Simulation summary

adsorbate-free Ru (0001) facet, surface Ru atom (bonded to 9 Ru, and to 2 C and Ru of the adsorbate; 0.2 Å above the adsorbate-free surface's top heavy atom) beside reacted tricarbonyl(2,3-dimethylbutadiene)ruthenium (split into C8H10O2Ru (on Ru) and CO (on Ru)), coverage 0.99 per nm² by r2SCAN on r2SCAN+rVV10 geometries (remark: other products may be lower) -> initial-state Bader charge of Ru (no core hole) 0.10 e, Bader charge on core-ionised Ru, counting the hole's positive charge -0.19 e